DFT results

When an O atom (bonded to 2 In and 1 Ga at 1.86 to 2.05 Å) in a-InGaZnO₄ at a low density of 4.75 g/cm³ (pristine, quenched model 7) is calculated with LAK on r²SCAN geometries (remark: such values missed their lab check; a learned potential made the glass), the ¹⁷O quadrupole coupling constant (C_Q) is 5.01 MHz.